Simulation summary

With r2SCAN meta-GGA, we obtain for Ag2 Ba1 Sn2 Sr2 (R-3m, No. 166) a reflection dip wavelength λ_dip of 410 nm and a reflectance at the dip minimum of 41 %.
Calculations on Al4 Ca1 Ni2 (Pnma, No. 62) with r2SCAN meta-GGA yield a reflection dip wavelength λ_dip of 480 nm and a reflectance at the dip minimum of 45 %.
Calculations on La2 Pd3 Zn1 (Fmmm, No. 69) with r2SCAN meta-GGA yield a reflection dip wavelength λ_dip of 510 nm and a reflectance at the dip minimum of 44 %.
Calculations on Al4 C4 Zr1 (P-3m1, No. 164) with r2SCAN meta-GGA yield a reflection dip wavelength λ_dip of 500 nm and a reflectance at the dip minimum of 20 %.
Calculations on Co1 Te2 Ti6 (P-62m, No. 189) with r2SCAN meta-GGA yield a reflection dip wavelength λ_dip of 540 nm and a reflectance at the dip minimum of 48 %.
With r2SCAN meta-GGA, we obtain for Ir1 Rh4 Ta5 (P4/mmm, No. 123) a reflection dip wavelength λ_dip of 720 nm and a reflectance at the dip minimum of 46 %.
Calculations on Ca1 La3 Pt2 (Pmc21, No. 26) with r2SCAN meta-GGA yield a reflection dip wavelength λ_dip of 410 nm and a reflectance at the dip minimum of 27 %.
With r2SCAN meta-GGA, we obtain for As1 Cu3 S4 (P-43m, No. 215) a reflection dip wavelength λ_dip of 470 nm and a reflectance at the dip minimum of 24 %.
Calculations on ordered Mn3Ge0.5Si0.5 (P4/mmm, No. 123) with r2SCAN meta-GGA yield a reflection dip wavelength λ_dip of 420 nm and a reflectance at the dip minimum of 48 %.
With r2SCAN meta-GGA, we obtain for La2 Mg1 Ni2 (Immm, No. 71) a reflection dip wavelength λ_dip of 560 nm and a reflectance at the dip minimum of 55 %.
Calculations on protactinium dicarbide (I4/mmm, No. 139) with r2SCAN meta-GGA yield a reflection dip wavelength λ_dip of 400 nm and a reflectance at the dip minimum of 27 %.
With r2SCAN meta-GGA, we obtain for Al3 Ca2 Ge1 Pt4 (P-4m2, No. 115) a reflection dip wavelength λ_dip of 610 nm and a reflectance at the dip minimum of 60 %.